Calculated properties

Crystal	Case	Functional	Remark	Highest filled level relative to the polar Pca21 phase's (aligned at the anions) [eV]	Lowest empty level relative to the polar Pca21 phase's (aligned at the anions) [eV]
antipolar Pbca-HfO2 with 6.25% of the host cations replaced by magnesium and 6.25% by tungsten	fully relaxed, single Hf28Mg2W2O64 SQS	HSE06 on r²SCAN+rVV10 geometries	not checked against measurements	-0.10	-0.09
tetragonal (P42/nmc) ZrO2 with Sc on 6.25% of the cation sites, compensating vacancies on 1.56% of the O sites and uncompensated vacancies on 3.12% of the O sites	stress-free, one quasi-random Zr30Sc2O61 cell	HSE06 on r²SCAN+rVV10 geometries	not checked against measurements	0.40	0.37